Simulation summary

## tetragonal BiPtI (#129)
r²SCAN+rVV10 results
shear modulus: 19 GPa
Young modulus: 49 GPa

## rhombohedral LiHf3N4 (#166)
r2SCAN results
shear modulus: 106 GPa
Young modulus: 262 GPa

## HfNi (Pnma)
r2SCAN results
shear modulus: 41 GPa
Young modulus: 114 GPa

## orthorhombic MgGa2Sb2Te (#44)
r²SCAN+rVV10 results
shear modulus: 24 GPa
Young modulus: 61 GPa

## rhombohedral Nb2PSe2 (#160)
r2SCAN results
shear modulus: 26 GPa
Young modulus: 64 GPa

## hexagonal BaNiCu4 (#187)
r2SCAN results
shear modulus: 33 GPa
Young modulus: 87 GPa

## MgNi8Zn11Ge4 (Imm2)
r²SCAN+rVV10 results
shear modulus: 56 GPa
Young modulus: 148 GPa

## Sr2Pa3Hf5N10 (C2/m)
r2SCAN results
shear modulus: 138 GPa
Young modulus: 340 GPa

## tetragonal ThPd3Au4 (#99)
r2SCAN results
shear modulus: 25 GPa
Young modulus: 70 GPa

## rhombohedral Mn2Co8Ru10B (#166)
r2SCAN results
shear modulus: 113 GPa
Young modulus: 292 GPa

## monoclinic V2MoC3 (#12)
r2SCAN results
shear modulus: 215 GPa
Young modulus: 529 GPa

## Hf2S (P63/mmc)
r2SCAN results
shear modulus: 82 GPa
Young modulus: 205 GPa